DFT results

According to DD-r2SCAN, Ta incorporated on the Hf sublattice adjacent to Sn incorporated on the Hf sublattice in monoclinic HfO2 (P21/c) (net magnetization 0 μB (q = -1), 1 μB (q = -2), metastable geometry for q = -1) (remark: the host also self-traps holes; such values missed their lab check) has a vertical emission energy if radiative (hole capture at charge -2) of 4.41 eV and a vertical photoionization energy (hole release from charge -1) of 6.25 eV.

According to DD-PBE0 on HSE06 geometries, Sc incorporated on the Ga sublattice adjacent to Fe incorporated on the Ga sublattice in wurtzite GaN (charge +1, spin 2, about C1 symmetry, nucleus: N with 1 Fe at 1.94 Å and 3 Ga at 1.96 to 1.97 Å, 1.94 Å from the atom with the most spin, mean of 2 alike) has an isotropic ¹⁴N hyperfine coupling a of 6.95 MHz, an axial ¹⁴N hyperfine coupling b (A∥ = a + 2b) of 1.61 MHz, a quadrupole coupling eQVzz/h of ¹⁴N of -0.77 MHz and a net spin on the atom (in its Voronoi cell) of 0.173 electrons.

According to rev-vdW-DF2, the band of the wag of H bonded to Mo and Si (the lower in wavenumber of 2 such; one mode per cell) at the reacting site before the step SiH2Cl* → SiH2* + Cl* (earlier: SiH2Cl2 dissociates at its bond to Cl) on Mo(110) (clean) (1.1 nm² supercell) (remark: such values missed their lab check in r2SCAN+rVV10) has a harmonic wavenumber of 402 cm-1.

According to r2SCAN on r2SCAN+rVV10 geometries, a Co atom (in C11H10Co2O5; bonded to 5 C and Co, and to Al of the surface) of the adsorbed product of the step CCTBA → CO* + C11H10Co2O5* (CCTBA dissociates at its Co-C bond) on bare α-Al2O3(0001) (coverage 0.73 per nm²) (remark: the product may have lower forms) has a Bader charge of Co (ground state) of 0.30 e, a Bader charge of Co (with the core hole, counting its charge) of 0.22 e and an adsorbate's gain of Bader electrons with the core hole (which overstates the charge transfer) of 0.18.